[MACE-MPA-0 (machine-learned potential)] hexagonal Ti3Ir2NiGa3 (P-62m, No. 189): formation energy from the elements = -0.7 eV per atom
[DFT-PBEsol] hexagonal Hf2Ta2AlC3 (P6_3/mmc, No. 194): formation energy from the elements = -0.8 eV per atom
[DFT-r2SCAN] tetragonal Nb5Mo4Al (P4/mmm, No. 123): formation energy from the elements = -0.2 eV per atom
[r²SCAN+SOC] hexagonal Pd6Ge2Sb (P-62m, No. 189) (remark: doubtful: it includes the strain energy of another functional's geometry): formation energy from the elements = -0.5 eV per atom